Ag3TaBr2Cl6 in C2/m; r2SCAN+rVV10; Ag 4d electron count per atom (filled states) 9.9; normalized first moment of the occupied Ag 4d projected density of states about the VBM -2.29 eV; Ta 5d electron count per atom (filled states) 3.3; Br 4p electron count per atom (filled states) 5.5; normalized first moment of the occupied Br 4p projected density of states about the VBM -2.21 eV; Cl 3p electron count per atom (filled states) 5.4